## S substituting for W at the (211) twin boundary in C11b WSi2, one solute atom per 0.85 nm²
DFT (PBEsol) results
remark: not checked against measurements; the solute relaxes over 1 Å off that site
segregation energy at the most stable site, relative to a substitutional site in bulk WSi2 (negative = favorable segregation): -2.12 eV